Calculated properties

Crystal, Space group, System, Theory, Remark, Electron affinity [eV]
Rb2B12H12, Fm-3, "(111) surface, ending in 3 H over Rb, from the bulk band edges", DFT (r2SCAN), -, 0.95
palmierite-type Sr3(PO4)2, -, "(10-11) slab, half a plane of Sr termination above Sr and O, from the bulk band edges", hybrid DFT (HSE06), -, -1.88
ordered SnSe1.5S0.5, No. 2, "(-111) slab, Se termination above S, from the bulk band edges", hybrid DFT (HSE06), -, 5.41
GeAsSe, No. 12, "(100) slab, Se termination above As, from the bulk band edges", hybrid DFT (HSE06), -, 4.13
BaMnFeF7, No. 14, "(010) slab, F termination above F and Mn, from the bulk band edges", r²SCAN+U, -, 5.13
C22H20CuN4O6, No. 2, "(001) slab, H (out of CH) termination above O, H, CN (out of C2N), C, H, C, C (out of C2N), H, C (out of CH) and H, from the bulk band edges", hybrid DFT (HSE06), -, 4.30
CaAgPO4, Cmcm, "(001) surface, ending in half a plane of Ca over O, from the bulk band edges", hybrid DFT (HSE06), -, 1.48
LuTaO4, I41/a, "(112) surface, ending in O over 2 O, O and Lu2Ta2, from the bulk band edges", hybrid DFT (HSE06), -, 1.98
CsCoCl3·2H2O, No. 54, "(100) slab, CsCl termination above H, from the bulk band edges", hybrid DFT (HSE06), -, 1.95
Mg4MnTe4Se, I-4, "(110) surface, ending in half a plane of Mn over Te, from the bulk band edges", hybrid DFT (HSE06), -, 4.03
TbO(OH), No. 11, "(100) slab, H termination above 2 O, from the bulk band edges", DFT (r2SCAN), 4f levels left out, 0.71
Mg2HgZn2Se5, I-4m2, "(100) surface, ending in Mg2HgZn2Se5 over Mg2HgZn2Se5, from the bulk band edges", r²SCAN+rVV10, -, 4.37
ordered Mg0.5Zn0.5Se, No. 122, "(101) slab, half a plane of Se termination above Mg, from the bulk band edges", r²SCAN+rVV10, -, 3.69
BaGe2, No. 62, "(100) slab, Ba termination above Ge, from the bulk band edges", hybrid DFT (HSE06), -, 1.92
CaFeTi2O6, No. 137, "(100) slab, 3 O termination above O, from the bulk band edges", r²SCAN+U, -, 4.21
BaCuScSeS2, No. 63, "(100) slab, BaCuScSeS2 termination above BaCuScSeS2, from the bulk band edges", hybrid DFT (HSE06), -, 2.72